Simulation summary

Cd5HgSTe5 [P3m1], Sb substituting for Te (site 5 of 5), 1 in 15 by DFT (PBE) (remark: doubtful: the moment doesn't fit the electron count, so bands are partly filled on this k-mesh) → total spin moment ms of the cell 0.574 Bohr magnetons, largest single-site spin moment (m_max) 0.090 Bohr magnetons
ScCu2GaO4(11-20) surface [P-3m1], 4.6-Å-thick slab by r2SCAN+D3(BJ) → valence band maximum below the vacuum level 4.30 eV
TiSiO4 [P321] by MACE-MPA-0 (machine-learned potential) → ΔHf -3.05 eV/atom
TiSe2, neutral selenium on the titanium site in a sheet, 36-atom supercell by DFT (PBEsol) (remark: doubtful) → WF 5.23 eV
Pb2Mg4I11Br [Pm] by HSE06@PBE → theoretical band gap 3.02 eV
BiTeCl [P63mc], sheet, 2 layers by r2SCAN+D3(BJ) (remark: doubtful) → valence band maximum below the vacuum level 7.09 eV
PtCuAl4(110) surface [Cmme], 4.4-Å-thick slab by r2SCAN+rVV10 (remark: doubtful: it includes the strain energy of another functional's geometry) → γ_surf 1.35 J m-2
LaAlH6(11-20) surface [R-3m], 12.9-Å-thick slab by DFT (PBEsol) → valence band maximum below the vacuum level 5.32 eV
ordered W0.5Mo0.5S2 [Pmmn] by DFT (PBE) → harmonic mean of the directional hole effective masses 0.672 mₑ
KCaCO3F(11-20) surface [P-6m2], 5.2-Å-thick slab by SevenNet-0 (machine-learned potential) → γ_surf 0.42 J m-2
alpha-PbO2-type SnO2(001) surface, 5.2-Å-thick slab by r2SCAN meta-GGA → γ_surf 1.57 J m-2
TiSi(100) surface [Cmmm], 10.9-Å-thick slab by DFT (PBEsol) → WF 3.91 eV
FeCoPtNi(110) surface [P4mm], 7.3-Å-thick slab by r2SCAN meta-GGA → theoretical band gap 0.00 eV
ZnSnCTe [R3m], (11-20) surface, 3.8 Å film by DFT (PBEsol) → valence band maximum below the vacuum level 5.11 eV
L21 VFe2Al(110) surface, 6.0-Å-thick slab by DFT (PBEsol) (remark: doubtful) → WF 4.82 eV
Al8C3SiGe2 [Cm] by DFT (PBEsol) → D(E) averaged from about 0.4 eV below to about 0.4 eV above EF 0.191 states/eV per atom